Simulation summary

- RbScC2O6 [R-3]: DFT-HSE06 electron band mass 1.13 m0